PBEsol run on Hf3Ti3GeSi2 (space group P-62m), (10-10) surface, 18.1 Å film finished: work function = 3.93 eV